Computed values

crystal	space group	functional	wavelength of the dip in reflectivity [nm]	dip reflectivity R_dip [%]
Sr2PdAuAl4	Amm2	DFT (r2SCAN)	520	42